Calculated properties

## monoclinic HfO2 in P2_1/c, Cu(i) center, q = +3
r²SCAN results
remark: such values missed their lab check
initial-state O 1s core-level binding energy shift relative to the pristine crystal, averaged over 2 atoms at 1.8 Å from the defect center (lower value of 2 inequivalent site types at that distance): 1.98 eV
initial-state ΔEB(O 1s) w.r.t. perfect crystal (avg. of 2 atoms at r = 1.8 Å from defect center, higher-valued of 2 site types at this r): 2.06 eV
initial-state O 1s core-level binding-energy shift relative to the perfect crystal, averaged over 2 atoms 2.6 Å from the defect center: 0.69 eV
initial-state O 1s core-level binding-energy shift relative to the perfect crystal, averaged over 2 atoms 3.1 Å from the defect center: 0.67 eV
initial-state O 1s core-level binding energy shift relative to the pristine crystal for an atom 3.4 Å from the defect center: 0.58 eV
initial-state O 1s core-level binding-energy shift relative to the perfect crystal, averaged over 2 atoms 4.1 Å from the defect center: 0.79 eV

## alpha-Al2O3, Pt(Al) center, q = -3
r²SCAN results
remark: such values missed their lab check
initial-state O 1s core-level binding-energy shift relative to the perfect crystal (single atom 2.9 Å from the defect center, lower value of the 2 inequivalent sites at that distance): -2.10 eV
initial-state chemical shift of the oxygen 1s binding energy, referenced to the perfect lattice, for the atom with the higher value of 2 distinct kinds lying 2.9 Å from the centre of the defect: -0.97 eV
initial-state O 1s core-level binding-energy shift relative to the perfect crystal (single atom 3.0 Å from the defect center, lower value of the 2 inequivalent sites at that distance): -2.13 eV
initial-state chemical shift of the oxygen 1s binding energy, referenced to the perfect lattice, for the atom with the higher value of 2 distinct kinds lying 3.0 Å from the centre of the defect: -0.96 eV
initial-state O 1s core-level binding energy shift relative to the pristine crystal for an atom 4.2 Å from the defect center: -1.67 eV

## baddeleyite (O2Zr), O(i)-Si(Zr), q = 0
r²SCAN results
remark: such values missed their lab check
initial-state O 1s core-level binding energy shift relative to the pristine crystal for an atom 2.8 Å from the defect center: -0.67 eV
initial-state O 1s core-level binding energy shift relative to the pristine crystal for an atom 2.9 Å from the defect center: -0.56 eV
initial-state O 1s core-level binding energy shift relative to the pristine crystal for an atom 3.2 Å from the defect center: 0.02 eV
initial-state O 1s core-level binding-energy shift relative to the perfect crystal (single atom 3.4 Å from the defect center, lower value of the 2 inequivalent sites at that distance): -0.12 eV
initial-state chemical shift of the oxygen 1s binding energy, referenced to the perfect lattice, for the atom with the higher value of 2 distinct kinds lying 3.4 Å from the centre of the defect: 0.11 eV

## quartz (O2Si) in P3_221, B(Si)-As(Si), q = 0
r²SCAN results
remark: such values missed their lab check
initial-state O 1s core-level binding energy shift relative to the pristine crystal for an atom 4.3 Å from the defect center: -0.21 eV
initial-state Si 2p core-level binding energy shift relative to the pristine crystal for an atom 4.5 Å from the defect center: 0.48 eV

## HfO4Zr in Pc, O(i)-O(i), polar o-phase, (001) planes stacked Hf/Zr/Hf/Zr, q = 0, O site with 2 × d(Zr–O) of 2.04–2.16 Å and 1 × d(Hf–O) of 2.13 Å
r²SCAN results
remark: such values missed their lab check
initial-state O 1s core-level binding-energy shift relative to the perfect crystal (single atom 3.3 Å from the defect center, lower value of the 2 inequivalent sites at that distance): -0.08 eV
initial-state chemical shift of the oxygen 1s binding energy, referenced to the perfect lattice, for the atom with the higher value of 2 distinct kinds lying 3.3 Å from the centre of the defect: 0.27 eV
initial-state O 1s core-level binding energy shift relative to the pristine crystal for an atom 3.4 Å from the defect center: -0.02 eV
initial-state O 1s core-level binding-energy shift relative to the perfect crystal (single atom 3.6 Å from the defect center, lower value of the 2 inequivalent sites at that distance): -0.06 eV
initial-state chemical shift of the oxygen 1s binding energy, referenced to the perfect lattice, for the atom with the higher value of 2 distinct kinds lying 3.6 Å from the centre of the defect: 0.04 eV
initial-state O 1s core-level binding energy shift relative to the pristine crystal for an atom 4.6 Å from the defect center: 0.24 eV

## GaInO4Zn in P2/m, F(i)-Al(Ga), row-ordered Ga/Zn, charge state -1
r²SCAN results
remark: such values missed their lab check
initial-state O 1s core-level binding energy shift relative to the pristine crystal for an atom 4.3 Å from the defect center: -0.58 eV

## cubic O3Sc2, Al(Sc) center, 0 charge state, on the 6-fold coordinated Sc site (Sc–O = 2.12 Å)
r²SCAN results
remark: such values missed their lab check
initial-state O 1s core-level binding-energy shift relative to the perfect crystal, averaged over 6 atoms 2.0 Å from the defect center: -0.15 eV

## monoclinic Ga2O3, Ge(Ga)-C(O), charge +1, O position with CN 3 and d(O–Ga) = 1.84–1.94 Å, plus Ga position with CN 4 and d(Ga–O) = 1.84–1.87 Å
r²SCAN results
remark: such values missed their lab check
initial-state O 1s core-level binding energy shift relative to the pristine crystal for an atom 3.1 Å from the defect center: 0.24 eV
initial-state O 1s core-level binding energy shift relative to the pristine crystal for an atom 3.7 Å from the defect center: 0.10 eV
initial-state O 1s core-level binding energy shift relative to the pristine crystal for an atom 4.1 Å from the defect center: 0.58 eV

## c-In2O3, F(i)-Ge(In), 0 charge state, on the 6-fold coordinated In site (In–O = 2.18 Å)
r²SCAN results
remark: such values missed their lab check
initial-state O 1s core-level binding energy shift relative to the pristine crystal for an atom 0.8 Å from the defect center: -0.27 eV
initial-state O 1s core-level binding energy shift relative to the pristine crystal for an atom 2.3 Å from the defect center: 0.25 eV
initial-state O 1s core-level binding-energy shift relative to the perfect crystal (single atom 2.7 Å from the defect center, lower value of the 2 inequivalent sites at that distance): -0.13 eV
initial-state chemical shift of the oxygen 1s binding energy, referenced to the perfect lattice, for the atom with the higher value of 2 distinct kinds lying 2.7 Å from the centre of the defect: 0.25 eV
initial-state O 1s core-level binding energy shift relative to the pristine crystal for an atom 2.8 Å from the defect center: 0.03 eV
initial-state O 1s core-level binding energy shift relative to the pristine crystal for an atom 3.0 Å from the defect center: 0.18 eV

## sinoite (N2OSi2), C(N) center, q = +1
r²SCAN results
remark: such values missed their lab check
initial-state chemical shift of the oxygen 1s binding energy, referenced to the perfect lattice, for the atom with the higher value of 2 distinct kinds lying 2.8 Å from the centre of the defect: 0.96 eV
initial-state N 1s core-level binding-energy shift relative to the perfect crystal (single atom 2.9 Å from the defect center, lower value of the 2 inequivalent sites at that distance): 0.76 eV
initial-state chemical shift of the nitrogen 1s binding energy, referenced to the perfect lattice, for the atom with the higher value of 2 distinct kinds lying 2.9 Å from the centre of the defect: 0.84 eV

## rutile O2Sn, H(i)-V(O), q = +1
r²SCAN results
remark: such values missed their lab check; the H fills the vacancy
initial-state O 1s core-level binding energy shift relative to the pristine crystal for an atom 2.6 Å from the defect center: 0.69 eV
initial-state O 1s core-level binding energy shift relative to the pristine crystal, averaged over 4 atoms at 2.9 Å from the defect center (lower value of 2 inequivalent site types at that distance): 0.48 eV
initial-state ΔEB(O 1s) w.r.t. perfect crystal (avg. of 4 atoms at r = 2.9 Å from defect center, higher-valued of 2 site types at this r): 0.54 eV
initial-state O 1s core-level binding-energy shift relative to the perfect crystal, averaged over 2 atoms 3.2 Å from the defect center: 0.39 eV
initial-state O 1s core-level binding energy shift relative to the pristine crystal for an atom 3.5 Å from the defect center: 0.29 eV